Mn substituting for Si at the coincidence interface of tetragonal WSi2(110) with Ti-terminated TiN(111), one solute atom per 0.71 nm², matched at 4:9 surface cells, rotated by 0.2°, TiN strained by 1.2% and 0.4% | DFT (r2SCAN) (remark: not checked against measurements; an idealized interface, with no sites tried inside the TiN; the conductor would break within itself first) | E_seg^surf for solute left on TiN after separation (reference: substitutional site in bulk WSi₂, negative if bound) 0.64 eV
Al substituting for W at the (112)[1-10] symmetric tilt grain boundary in C11b WSi2, one solute atom per 0.82 nm² | DFT (r2SCAN) (remark: not checked against measurements) | surface binding energy of the solute with respect to a substitutional site in bulk WSi₂, most stable site on either fracture surface, negative for binding -3.12 eV